DFT results

PBEsol on HSE06 geometries run on zircon-type ZrSiO₄, Al–Al defect pair (Al_Si–Al_Si), charge -1, spin 1/2, about Cs symmetry, nucleus: Al with 4 O at 1.70 to 1.81 Å, part of the defect, 1.81 Å from the atom with the most spin (remark: this charge is never the stable one) finished: net spin on the atom (in its Voronoi cell) = -0.005 electrons
HSE06 run on beta-Si3N4 [P63/m], vanadium (V, which isn't a vacancy) on Si's site, charge -2, spin 3/2, about Cs symmetry, nucleus: Si with 4 N at 1.65 to 1.77 Å, 3.0 Å from the atom with the most spin, mean of 2 alike finished: net spin on the atom (in its Voronoi cell) = 0.016 electrons, net s spin on the atom (in its PAW sphere) = 0.003 electrons, net p spin on the atom (in its PAW sphere) = 0.004 electrons, net d spin on the atom (in its PAW sphere) = 0.003 electrons
r²SCAN on HSE06 geometries run on monoclinic HfO₂ [No. 14], Zr–Cu defect pair (Zr_Hf–Cuᵢ), charge +2, spin 1/2, about C1 symmetry, nucleus: O with 1 Cu at 1.91 Å, 2 Hf at 2.15 to 2.18 Å and 1 Zr at 2.23 Å, 1.91 Å from the atom with the most spin finished: net spin on the atom (in its Voronoi cell) = 0.104 electrons
HSE06 run on beta-Ga2O3 [C2/m], Mo on Ga's site, charge +2, spin 1/2, on the Ga site with 6 O at a mean 2.00 Å, about Cs symmetry, nucleus: Mo with 6 O at 1.90 to 2.09 Å, part of the defect and with the most spin finished: net spin on the atom (in its Voronoi cell) = 0.817 electrons, net s spin on the atom (in its PAW sphere) = 0.004 electrons, net d spin on the atom (in its PAW sphere) = 0.767 electrons, net f spin on the atom (in its PAW sphere) = 0.001 electrons
HSE06 run on HfZrO4 [Pc], Ga on Hf's site next to Ta on Hf's site, polar orthorhombic phase, Hf and Zr in alternate (001) planes, charge -1, spin 1/2, about C1 symmetry, nucleus: Ta with 7 O at 1.98 to 2.33 Å, part of the defect and with the most spin finished: net spin on the atom (in its Voronoi cell) = 0.696 electrons, net s spin on the atom (in its PAW sphere) = 0.087 electrons, net p spin on the atom (in its PAW sphere) = 0.001 electrons, net d spin on the atom (in its PAW sphere) = 0.691 electrons, net f spin on the atom (in its PAW sphere) = 0.001 electrons
DD-PBE0 on HSE06 geometries run on InP, Pt-on-In substitution, charge +1, spin 1, about Cs symmetry, nucleus: In with 4 P at 2.55 to 2.59 Å, 4.18 Å from the atom with the most spin, mean of 2 alike (remark: the ground state is unsure) finished: net spin on the atom (in its Voronoi cell) = 0.023 electrons
DD-PBE0 on HSE06 geometries run on 4H-SiC [P63mc], Mg on Si's site next to Ti on Si's site, 4H polytype, charge -1, spin 1/2, on the quasi-cubic site of Si and the quasi-cubic site of Si, about C1 symmetry, nucleus: Si with 4 C at 1.85 to 1.88 Å, 1.85 Å from the atom with the most spin finished: net spin on the atom (in its Voronoi cell) = 0.003 electrons
PBEsol on HSE06 geometries run on hexagonal La₂O₃, Y-on-La substitution, charge -1, spin 1/2, about Cs symmetry, nucleus: Y with 7 O at 2.22 to 2.95 Å, part of the defect, 5.22 Å from the atom with the most spin (remark: the defect's images may have set the spin's place) finished: net spin on the atom (in its Voronoi cell) = 0.058 electrons
r²SCAN on HSE06 geometries run on HfSiO4 [I41/amd], Al on Si's site next to a vacancy of O, charge 0, spin 1/2, about Cs symmetry, nucleus: Si with 4 O at 1.63 to 1.65 Å, 5.46 Å from the atom with the most spin finished: net spin on the atom (in its Voronoi cell) = 0.004 electrons
HSE06 run on bixbyite Y₂O₃, Si–vacancy defect pair (Si_Y–Va_Y), charge -1, spin 1/2, on the Y site with 6 O at a mean 2.28 Å and the Y site with 6 O at a mean 2.28 Å, about C1 symmetry, nucleus: Y with 6 O at 2.19 to 2.53 Å, 2.19 Å from the atom with the most spin (remark: this charge is never the stable one) finished: net spin on the atom (in its Voronoi cell) = -0.013 electrons, net s spin on the atom (in its PAW sphere) = -0.002 electrons, net p spin on the atom (in its PAW sphere) = -0.007 electrons, net d spin on the atom (in its PAW sphere) = -0.015 electrons, net f spin on the atom (in its PAW sphere) = 0.001 electrons
DD-PBE0 on HSE06 geometries run on cassiterite (SnO₂), Ru-on-Sn substitution, charge +1, spin 3/2, about D2h symmetry, nucleus: Sn with 6 O at 2.04 to 2.12 Å, 3.2 Å from the atom with the most spin, mean of 2 alike finished: net spin on the atom (in its Voronoi cell) = 0.011 electrons
HSE06 run on GaAs, Hf-on-Ga substitution, charge 0, spin 1/2, about D2 symmetry, nucleus: Hf with 4 As at 2.58 to 2.59 Å, part of the defect and with the most spin finished: net spin on the atom (in its Voronoi cell) = 0.639 electrons, net s spin on the atom (in its PAW sphere) = 0.004 electrons, net p spin on the atom (in its PAW sphere) = 0.003 electrons, net d spin on the atom (in its PAW sphere) = 0.447 electrons
r²SCAN on HSE06 geometries run on zinc-blende SiGe [F-43m], Ni on Si's site, an ordered alloy, charge -1, spin 1/2, about Cs symmetry, nucleus: Ge with 4 Si at 2.40 Å, 6.1 Å from the atom with the most spin, mean of 2 alike (remark: not the lowest state that a search found; not HSE06's ground state) finished: net spin on the atom (in its Voronoi cell) = 0.022 electrons
HSE06 run on GaP, O–Si defect pair (O_P–Si_Ga), charge -1, spin 1/2, about C1 symmetry, nucleus: Ga with 3 P at 2.42 to 2.57 Å and 1 Ga at 2.81 Å, 2.81 Å from the atom with the most spin (remark: this charge is never the stable one) finished: net spin on the atom (in its Voronoi cell) = 0.174 electrons, net s spin on the atom (in its PAW sphere) = 0.133 electrons, net p spin on the atom (in its PAW sphere) = 0.034 electrons, net d spin on the atom (in its PAW sphere) = 0.001 electrons
r²SCAN on HSE06 geometries run on α-quartz SiO2 [P3221], S on O's site next to a vacancy of Si, charge +1, spin 1/2, about C1 symmetry, nucleus: Si with 4 O at 1.58 to 1.82 Å, part of the defect, 5.61 Å from the atom with the most spin (remark: this charge is never the stable one) finished: net spin on the atom (in its Voronoi cell) = 0.000 electrons
r²SCAN on HSE06 geometries run on bixbyite In₂O₃, W–vacancy defect pair (W_In–Va_In), charge +1, spin 1/2, on the In site with 6 O at a mean 2.18 Å and the In site with 6 O at a mean 2.19 Å, about C1 symmetry, nucleus: In with 6 O at 2.10 to 2.27 Å, 2.22 Å from the atom with the most spin (remark: this charge is never the stable one) finished: net spin on the atom (in its Voronoi cell) = -0.007 electrons
PBEsol on HSE06 geometries run on Ge, substitutional Co, at the measured lattice, charge -1, spin 1, about C3v symmetry, nucleus: Ge with 1 Co at 2.39 Å and 3 Ge at 2.44 to 2.46 Å, 2.39 Å from the atom with the most spin (remark: a mean over unlike nuclei or directions; sensitive to the k-mesh) finished: net spin on the atom (in its Voronoi cell) = -0.018 electrons
r²SCAN on HSE06 geometries run on GaN, B–Cd defect pair (B_Ga–Cd_Ga), charge 0, spin 1/2, about C1 symmetry, nucleus: Cd with 4 N at 2.14 to 2.35 Å, part of the defect, 2.35 Å from the atom with the most spin finished: net spin on the atom (in its Voronoi cell) = 0.036 electrons
r²SCAN on HSE06 geometries run on diamond cubic Si [Fd-3m], Se on Si's site next to interstitial O, charge +1, spin 1/2, about Cs symmetry, nucleus: Si with 3 Si at 2.33 to 2.35 Å and 1 Se at 2.59 Å, with the most spin, mean of 2 alike (remark: probably depends on the cell's size) finished: net spin on the atom (in its Voronoi cell) = 0.162 electrons
r²SCAN on HSE06 geometries run on rutile (TiO₂), Al–H defect pair (Al_Ti–Hᵢ), charge -1, spin 1/2, about C1 symmetry, nucleus: Ti with 6 O at 1.87 to 2.05 Å, 2.89 Å from the atom with the most spin finished: net spin on the atom (in its Voronoi cell) = 0.101 electrons
r²SCAN on HSE06 geometries run on sinoite (Si₂N₂O), Mn-on-Si substitution, charge -2, spin 5/2, about C1 symmetry, nucleus: Si with 1 O at 1.56 Å and 3 N at 1.75 Å, 3.13 Å from the atom with the most spin finished: net spin on the atom (in its Voronoi cell) = 0.013 electrons
r²SCAN on HSE06 geometries run on cubic diamond (C), B–Sn defect pair (B_C–Sn_C), charge 0, spin 1/2, about C3v symmetry, nucleus: C with 4 C at 1.52 to 1.55 Å, 5.47 Å from the atom with the most spin, mean of 3 alike finished: net spin on the atom (in its Voronoi cell) = 0.006 electrons
PBEsol on HSE06 geometries run on corundum (Al₂O₃), Nb-on-Al substitution, charge 0, spin 1, about C3 symmetry, nucleus: Nb with 6 O at 2.04 to 2.13 Å, part of the defect and with the most spin finished: net spin on the atom (in its Voronoi cell) = 1.441 electrons